## CaOsFeP2 (I-4m2)
HSE06 results
theoretical E_g: 0.00 eV

## MnCo3 (P6_3/mmc), under biaxial strain of -1% in the (0001) plane
PBEsol+DMFT results
theoretical E_g: 0.00 eV